Simulation summary

RbPbClF<sub>2</sub> [Cmcm] by r²SCAN + spin-orbit coupling -> valence spin splitting 0.00 meV, valence spin splitting coefficient α 0.00 eV Å, conduction spin splitting 0.00 meV, conduction spin splitting coefficient α 0.00 eV Å
CaIn<sub>2</sub>ZrO<sub>6</sub> [R3] by r²SCAN -> electron mass (in the ab plane) 0.43 m_e, electron mass (along c) 0.39 m_e
Ti<sub>2</sub>Ta<sub>4</sub>W [P-1] by r²SCAN -> resistivity times mean free path along worst axis 10.5 ×10⁻¹⁶ Ω m²
cubic Na<sub>2</sub>WO<sub>4</sub> by r²SCAN -> field gradient Vzz (Na) 0.97 ×10²¹ V/m², field gradient's asymmetry (Na) 0.00, quadrupole coupling size (Na) 2.43 MHz, highest NQR line (Na) 1.21 MHz, field gradient Vzz (W) 0.00 ×10²¹ V/m², field gradient Vzz (O) 2.16 ×10²¹ V/m²
KTlSiF6 [P312] by r²SCAN -> electrons per atom (filled shells, K 3p) 6.0, band centre from the valence band top (filled shells, K 3p) -10.06 eV, electrons per atom (filled shells, Tl 6s) 1.9, band centre from the valence band top (filled shells, Tl 6s) -1.28 eV, electrons per atom (filled shells, Tl 6p) 0.3, band centre from the valence band top (filled shells, Tl 6p) -2.89 eV
FeNiP [P-62m] by r²SCAN -> mean Bader charge (Fe) 0.39 e, mean Bader charge (Ni) 0.24 e, mean Bader charge (P) -0.63 e
SrMgNi(PO<sub>4</sub>)<sub>2</sub> [P-1] by r²SCAN+U -> elastic constant (C11) 205 GPa, elastic constant (C12) 66.2 GPa, elastic constant (C13) 61.7 GPa, elastic constant (C22) 79.0 GPa, elastic constant (C23) 63.3 GPa, elastic constant (C33) 159 GPa
IrPd<sub>5</sub> [Cmmm] by r²SCAN -> nearest neighbours (Ir–Pd) 2.73 Å, nearest neighbours (Pd–Pd) 2.73 Å
Cs<sub>2</sub>TlScI<sub>6</sub> [R-3] by r²SCAN+rVV10 -> quadrupole coupling size (I) 367 MHz, highest NQR line (I) 110 MHz
K3Y(PO4)2 [P-3m1] by HSE06 -> computed band gap 6.74 eV
Pb<sub>2</sub>AcFeO<sub>6</sub> [R3] by r²SCAN+U -> mean electron mass 1.00 electron masses
Ti3CBi [Cmcm] by r²SCAN -> unscreened plasma energy of free electrons 2.97 eV, least unscreened plasma energy over polarisations 1.79 eV, sunlight absorbed by an opaque piece 48 %, daylight through a 10 nm film 31 %, mean interband ε2 from 800 to 2500 nm 34